{"formula": "amorphous Si0.42Mg0.34Sc0.24O1.54", "xc": "r2SCAN", "remark": "a learned potential made the glass", "per-atom formation energy [eV/atom]": -3.100}
{"formula": "a-Y40O60 (at.%)", "case": "point defect C_i, mean over sites", "xc": "HSE06", "remark": "this method failed its lab check; a learned potential made the glass", "effective Hubbard correlation energy U of the defect in the +3 charge state [eV]": -1.57, "effective Hubbard correlation energy U of the defect in the +2 charge state [eV]": 1.87, "effective Hubbard correlation energy U of the defect in the +1 charge state [eV]": -0.21, "effective Hubbard correlation energy U of the defect in the 0 charge state [eV]": -0.19, "effective Hubbard correlation energy U of the defect in the -1 charge state [eV]": 0.31, "effective Hubbard correlation energy U of the defect in the -2 charge state [eV]": 0.69}
{"formula": "Zr60Ta14B26 metallic glass", "xc": "r2SCAN", "remark": "a learned potential made the glass; this method failed its lab check", "combined electronic and vibrational thermal conductivity at 100 K [W m⁻¹ K⁻¹]": 1.76, "combined electronic and vibrational thermal conductivity at 150 K [W m⁻¹ K⁻¹]": 2.49, "combined electronic and vibrational thermal conductivity at 200 K [W m⁻¹ K⁻¹]": 3.19, "combined electronic and vibrational thermal conductivity at 250 K [W m⁻¹ K⁻¹]": 3.88, "combined electronic and vibrational thermal conductivity at 400 K [W m⁻¹ K⁻¹]": 5.94, "combined electronic and vibrational thermal conductivity at 500 K [W m⁻¹ K⁻¹]": 7.34}
{"formula": "amorphous Al61Hf18Si14Zr7 oxide", "xc": "r2SCAN+rVV10", "remark": "a learned potential made the glass", "optical dielectric constant": 3.25, "static dielectric constant": 12.4}
{"formula": "a-(In2O3)0.471(ZnO)0.529", "xc": "r2SCAN with HSE06's shift", "remark": "a learned potential made the glass", "n(633 nm)": 2.164}
{"formula": "amorphous Y87Ta13 oxide", "xc": "r2SCAN+rVV10", "remark": "a learned potential made the glass", "density [g cm⁻³]": 5.637, "modulus of elasticity in tension [GPa]": 112.222, "average cation coordination": 6.215, "mean bond length [angstrom]": 2.256, "energy of formation ΔEf [eV/atom]": -3.726}
{"formula": "a-(ZnO)0.468(SnO2)0.363(Al2O3)0.111(Ga2O3)0.058", "xc": "r2SCAN+rVV10", "remark": "a learned potential made the glass", "constant-volume specific heat (harmonic approximation, 100 K) [kJ/(kg K)]": 0.194, "constant-volume specific heat (harmonic approximation, 150 K) [kJ/(kg K)]": 0.290, "constant-volume specific heat (harmonic approximation, 200 K) [kJ/(kg K)]": 0.365, "constant-volume specific heat (harmonic approximation, 250 K) [kJ/(kg K)]": 0.423, "constant-volume specific heat (harmonic approximation, 300 K) [kJ/(kg K)]": 0.466, "constant-volume specific heat (harmonic approximation, 400 K) [kJ/(kg K)]": 0.521}
{"formula": "a-Ta28.57O71.43 (at.%)", "case": "point defect C_i", "xc": "HSE06", "remark": "this method failed its lab check; a learned potential made the glass", "standard deviation of the (+4/+2) charge transition level above the VBM across sites [eV]": 0.18, "standard deviation of the (+2/0) charge transition level above the VBM across sites [eV]": 0.22, "standard deviation of the (0/-2) charge transition level above the VBM across sites [eV]": 0.17, "standard deviation of the (-2/-4) charge transition level above the VBM across sites [eV]": 0.43, "standard deviation of the (+2/-1) charge transition level above the VBM across sites [eV]": 0.19, "standard deviation of the (+1/-2) charge transition level above the VBM across sites [eV]": 0.16}
{"formula": "amorphous Ge39Se54Te7", "xc": "r2SCAN", "remark": "a learned potential made the glass", "static dielectric constant": 12.022}
{"formula": "a-Si0.66Al0.34O0.563N0.845", "xc": "r2SCAN+rVV10", "remark": "a learned potential made the glass", "constant-volume specific heat (harmonic approximation, 500 K) [kJ/(kg K)]": 0.975, "constant-volume specific heat (harmonic approximation, 600 K) [kJ/(kg K)]": 1.04}
{"formula": "a-Hf16.67Si16.67O66.67 (at.%)", "case": "point defect Sr_Hf", "xc": "HSE06", "remark": "this method failed its lab check; a learned potential made the glass", "standard deviation of the (0/-1) charge transition level above the VBM across sites [eV]": 0.36, "standard deviation of the (-1/-2) charge transition level above the VBM across sites [eV]": 0.32, "standard deviation of the (0/-2) charge transition level above the VBM across sites [eV]": 0.27}
{"formula": "a-Ge16As11Se73", "xc": "r2SCAN+rVV10", "remark": "a learned potential made the glass", "constant-volume specific heat (harmonic approximation, 100 K) [kJ/(kg K)]": 0.220, "constant-volume specific heat (harmonic approximation, 150 K) [kJ/(kg K)]": 0.264, "constant-volume specific heat (harmonic approximation, 200 K) [kJ/(kg K)]": 0.286, "constant-volume specific heat (harmonic approximation, 250 K) [kJ/(kg K)]": 0.297, "constant-volume specific heat (harmonic approximation, 300 K) [kJ/(kg K)]": 0.304, "constant-volume specific heat (harmonic approximation, 400 K) [kJ/(kg K)]": 0.312}